Within HSE06, FeIr2Al3 in P4/mmm is found to have an energy of formation of -0.78 eV/atom.
Within PBEsol, BaCaZn in No. 129 is found to have an energy of formation of -0.12 eV/atom.
PtAg in No. 187 was studied in HSE06 (remark: doubtful: it includes the strain energy of another functional's geometry), where its energy of formation equals -0.09 eV/atom.
Within PET-OMAD-S (machine-learned potential), PtRhCuAl3 in No. 25 is found to have an energy of formation of -0.37 eV/atom.
Y3CuO6 in No. 2 was studied in MACE-MPA-0 (machine-learned potential), where its energy of formation equals -2.93 eV/atom.
Within r²SCAN, BaCu2Al in R-3m is found to have an energy of formation of -0.23 eV/atom.
TaNiSi in P-6m2 was studied in HSE06 (remark: doubtful: it includes the strain energy of another functional's geometry), where its energy of formation equals -0.59 eV/atom.
GaAl4P2As3 in I-4m2 was studied in PBEsol, where its energy of formation equals -0.45 eV/atom.
Within r²SCAN, ordered Zr0.5Ti0.5Mn2 in No. 216 (remark: doubtful) is found to have an energy of formation of -0.04 eV/atom.
Within PBEsol, AlIrF6 in No. 148 is found to have an energy of formation of -2.36 eV/atom.
Ta5W in No. 123 was studied in SevenNet-l3i5 (machine-learned potential), where its energy of formation equals -0.04 eV/atom.
Within LDA, Hf2MoN in No. 71 (remark: doubtful: it includes the strain energy of another functional's geometry) is found to have an energy of formation of -0.93 eV/atom.